Simulation summary

[DFT-HSE06] rhombohedral Ge2Sn3 (R3m), +1.5% equibiaxial strain in (0001): calculated band gap = 0.0 eV
[HSEsol+SOC] hexagonal Ag3In (P63/mmc), fixed Pd3In cell: calculated band gap = 0.0 eV
[HISS] orthorhombic NiAl (Imma): calculated band gap = 0.0 eV [measured: NiAl (CsCl structure, Pm-3m): band gap 0 eV (metallic, no gap)]
[PBEsol+SOC] Ni5SiAs (P4/mmm): calculated band gap = 0.0 eV
[CAM-B3LYP+SOC] K2InCl5 (C2), on the lattice of K2InBr5: calculated band gap = 7.9 eV
[DFT-HSE06] rhombohedral Ga3AlP2As2 (R3m), +3% equibiaxial strain in (11-20): calculated band gap = 1.5 eV
[PBEsol+D4] tetragonal SrCuO2: calculated band gap = 0.0 eV [measured: SrCuO2 (phase not stated): optical gap 1.8 eV (charge-transfer gap)]
[DFT-HSE06] tetragonal In3GaAl2As6 (P-4m2), fixed In3GaAl2Sb6 cell: calculated band gap = 0.0 eV
[DFT-PBEsol] orthorhombic Cd2Al2O5 (Ima2): calculated band gap = 1.1 eV
[DFT-HSE06] orthorhombic MnIr2 (Cmmm), +3.6% uniaxial strain parallel to [010]: calculated band gap = 0.0 eV
[SCAN+rVV10] tetragonal LaPtSi (I41md), (001) in-plane biaxial strain of -1.5%, no out-of-plane cell relaxation: calculated band gap = 0.0 eV [measured: unstrained LaPtSi (tI12, I41md): band gap 0 eV (a metal, no gap)]
[SCAN+rVV10] tetragonal VNb2 (I4/mmm): calculated band gap = 0.0 eV